compound & theory & shortest Al-Pt distance (adsorbate Al, surface Pt) [angstrom] \\
\hline
Al adatom on Pt(111) & rev-vdW-DF2 & 2.42 \\